| formula | space group | system | theory | result |
|---|---|---|---|---|
| cubic Cu | Fm-3m | (110) in-plane biaxial strain of +1.5% | GFN1-xTB (tight binding) | energy relative to the unstrained cell 1.407 meV/atom; mean in-plane stress, positive in tension 1.259 GPa |
| rhombohedral KLaS₂ | R-3m | +3% [1-100] uniaxial strain | SOGGA | energy relative to the unstrained cell 5.231 meV/atom; uniaxial stress, positive in tension 2.071 GPa |
| trigonal ordered Cd₀.₆₂₅Hg₀.₃₇₅S | P3m1 | ε_biax = -3% in the (0001) plane, all other strains zero | DFT-r2SCAN | energy relative to the unstrained cell 20.33 meV/atom; mean in-plane stress, positive in tension -4.485 GPa |
| orthorhombic Sr₂GeO₄ | Ama2 | ε_biax = -3% in the (010) plane, all other strains zero | SevenNet-l3i5 (machine-learned potential) | energy relative to the unstrained cell 16.50 meV/atom; mean in-plane stress, positive in tension -5.932 GPa |
| tetragonal CaSnS₂ | P4/mmm | (001) in-plane biaxial strain of -3% | optB88-vdW | energy relative to the unstrained cell 22.56 meV/atom; mean in-plane stress, positive in tension -5.395 GPa |
| monoclinic K₂HfCl₂I₄ | C2/m | +1.2% [001] uniaxial strain | SevenNet-0 (machine-learned potential) | energy relative to the unstrained cell 0.193 meV/atom; uniaxial stress, positive in tension 0.130 GPa |
| rhombohedral ordered In₀.₆Ga₀.₄As₀.₂Sb₀.₈ | R3m | -0.75% [0001] uniaxial strain | PET-OMAD-S (machine-learned potential) | energy relative to the unstrained cell 0.382 meV/atom; uniaxial stress, positive in tension -0.543 GPa |
| As2Se3 | C2/m | +3% uniaxial strain along [100] | PET-OMat-S+D3(BJ) (machine-learned potential) | energy relative to the unstrained cell 2.362 meV/atom; uniaxial stress, positive in tension 0.956 GPa |